Simulation summary

- product complex of the gas-phase oxygen transfer Rh(acac) + N2O → RhO(acac) + N2, triplet; acac: acetylacetonate: ωB97X-D3(BJ) (remark: a ground state's spin is unsure) entropy at 298 K and 1 bar relative to the separated reactants -147.4 J/(mol K)
- (Al, H) co-doped rutile TiO2 (1 Ti-site Al and 1 interstitial H in 8 f.u.), most stable candidate in the search, (101) layer of P1 symmetry locked in plane to the IrO2 lattice, rutile prototype axes: PBEsol (remark: not checked against measurements; for one orientation of the dopants; undoped rutile TiO2 comes out much too soft; includes local shifts around the defects) mean polar displacement of Ti along a 0.005 Å, mean polar displacement of Ti along b 0.030 Å, mean polar displacement of Ti along c 0.050 Å
- normal spinel Al2MgO4, Cr at an interstitial site (Cr_i): HSE06 (remark: a lower state may be missing; this method missed its lab check on levels) zero phonon line (hole capture at charge +2) 3.71 eV, relaxation energy (hole capture at charge +2) 2.17 eV, mean phonon energy (hole capture at charge +2) 72 meV, classical barrier to nonradiative capture (hole capture at charge +2) 0.27 eV, emission peak if radiative (hole capture at charge +2) 1.54 eV, emission width at 300 K (hole capture at charge +2) 0.99 eV
- Zn substitutional at the Mo site of freestanding single-layer 2H-MoSe2: HSE06 (remark: such sites, shapes and spins missed their lab check) Bader charge of the Zn atom (charge -1) 0.88 e, distance from the Zn atom to its nearest neighbour, Se (charge -2) 2.59 Å, Bader charge of the Zn atom (charge -2) 0.89 e